rev-vdW-DF2 gives the W(CO)6* fragmentation step giving W(CO)5* + CO* on an W(110) slab (remark: this method puts whole depositions too far uphill) an energy change of the surface reaction, each species adsorbed on its own of -5.83 eV.
optB88-vdW//rev-vdW-DF2 gives the reaction CH3C(CH3)N* + O* → CH3C(CH2)N* + OH* on Mo(111) (remark: not checked against measurements) an energy change of the surface reaction, each species adsorbed on its own of 0.16 eV.
RPBE//rev-vdW-DF2 predicts that the reaction P2* → 2 P* on Al-terminated θ-CuAl2(001) (remark: not checked against measurements; the surface itself rearranges) has an energy change of the surface reaction, each species adsorbed on its own of -1.29 eV.
optB88-vdW//rev-vdW-DF2 gives the dissociation step *COH → *OH + *C on the (211) facet of Rh (remark: not checked against measurements) an energy change of the surface reaction, each species adsorbed on its own of -0.49 eV.
RPBE//rev-vdW-DF2 gives the dissociation of adsorbed CHNH2 into adsorbed NH2 and CH on the Si-terminated Mo3Si(110) surface (remark: not checked against measurements) an energy change of the surface reaction, each species adsorbed on its own of -0.36 eV.
optB88-vdW//rev-vdW-DF2 gives the reaction NH2* → NH* + H* on Si-terminated NiSi2(111) (remark: not checked against measurements) an energy change of the surface reaction, each species adsorbed on its own of 0.80 eV.
optB88-vdW//rev-vdW-DF2 predicts that the reaction Si(CH3)(OC(CF3)(CHC(CF3)(O)))* → hfac* + SiCH3* on Cu(111) (hfac: hexafluoroacetylacetonate) (remark: not checked against measurements) has an energy change of the surface reaction, each species adsorbed on its own of 0.53 eV.
rev-vdW-DF2//r2SCAN+rVV10 gives the reaction O-H* + HfCp(NMe2)3 → O-Hf(C5H5)(NMe2)2* + HNMe2 (HfCp(NMe2)3 = (cyclopentadienyl)tris(dimethylamido)hafnium) at a full inhibitor layer of pivalic acid (bound by tBuCOOH + OH* → C5H9O2* + H2O; 2.8 per nm²), less one molecule per cell, on amorphous SiO2 surface bearing 4.1 OH groups per nm² (1.45 nm² periodic slab model) (remark: not checked against measurements; one patch of a glass that a learned potential made; the slab has a lower form) a reaction energy from the separated reactants to the adsorbed products of -0.17 eV.